Simulation summary

Crystal	Space group	Theory	Bulk modulus [GPa]
YZnGa5	P4/mmm	HSE06	65
GaNi2Y	R-3m, No. 166	PBEsol	102
Mn3Pd2PtNi6	C2/m	SevenNet-0 (machine-learned potential)	126
ordered Cs0.5K0.5AsO2	C2, No. 5	PBEsol	23
ordered Ba2NBr0.5I0.5	R-3m, No. 166	PBEsol	42
SrLi4As2	R-3m, No. 166	PBEsol	40
Ir4PdAuZn6	I4/mmm	PBEsol	205
Li2SiSe2S	Cc	PBEsol	33